Computed values

Within r2SCAN+U, ZrO₂ [Pbcn, #60] is found to have a ΔH_f of -3.80 eV/atom. Experimentally, ZrO2 (α, monoclinic, P21/c) has a formation enthalpy of -263.04 kcal/mol, or -3.8022 eV/atom (single crystal, 298.15 K). V2MoO7 [P-1] was studied in HSE06+D3, where its ΔH_f equals -2.23 eV/atom. Within r²SCAN, RbNaZn₂Se₃ [P2₁2₁2₁, #19] (spin-restricted) is found to have a ΔH_f of -1.05 eV/atom. Within r²SCAN, NaTaWN₄ [C222₁, #20] is found to have a ΔH_f of -0.79 eV/atom. Within r²SCAN, Y₃ZrCr₆Mn₂Al₆C₆ [Cm, #8] is found to have a ΔH_f of -0.37 eV/atom. Within r²SCAN, ZnTa₂O₅ [P1, #1] is found to have a ΔH_f of -2.67 eV/atom. MnFeF₆ [P2₁/c, #14] was studied in r2SCAN+U, where its ΔH_f equals -2.70 eV/atom. KMnMoO₄F [C2/c, #15] was studied in r²SCAN, where its ΔH_f equals -2.33 eV/atom.